Task: estimate the isotropic Eliashberg theory in r²SCAN result for TiPt6Sn (#123).
Answer: superconducting critical temperature Tc (isotropic Migdal–Eliashberg, r2SCAN) 0.0 K

Q: What does isotropic Eliashberg theory in r²SCAN give for Ra8Hg4Sn3Bi (P4/mmm)?
A: The superconducting critical temperature Tc (isotropic Migdal–Eliashberg, r2SCAN) is 0.7 K.

Q: What does isotropic Eliashberg theory in r²SCAN give for MgZr3 (Pm-3m)?
A: The superconducting critical temperature Tc (isotropic Migdal–Eliashberg, r2SCAN) is 1.8 K.

Q: What does isotropic Eliashberg theory in r²SCAN give for Ba6IrAu (#146)?
A: The superconducting critical temperature Tc (isotropic Migdal–Eliashberg, r2SCAN) is 0.0 K.

Q: What does isotropic Eliashberg theory in r²SCAN give for Th4OsCSb2 (#164)?
A: The superconducting critical temperature Tc (isotropic Migdal–Eliashberg, r2SCAN) is 2.7 K.

Q: What does isotropic Eliashberg theory in r²SCAN give for TaBS (#164)?
A: The superconducting critical temperature Tc (isotropic Migdal–Eliashberg, r2SCAN) is 0.0 K.

Task: estimate the isotropic Eliashberg theory in r²SCAN result for Ti4Be2ZnB4 (#65).
Answer: superconducting critical temperature Tc (isotropic Migdal–Eliashberg, r2SCAN) 0.0 K

Q: What does isotropic Eliashberg theory in r²SCAN give for Ti8C5 (#166)?
A: The superconducting critical temperature Tc (isotropic Migdal–Eliashberg, r2SCAN) is 0.0 K.